Compound	System	Method	Remark	E$_{TS}$ relative to the gas-phase reactant [eV]
H$_{2}$_ads → 2 H_ads on Ir(211) (preadsorbed Cp, 2.2 nm⁻²)	cell cross-section 1.82 nm^2	optB88-vdW//rev-vdW-DF2	the same calculation in rev-vdW-DF2 missed its lab check on clean surfaces' barriers; any barrier to entering the layer is left out; the saddle is mainly another motion than the bond's breaking	-0.05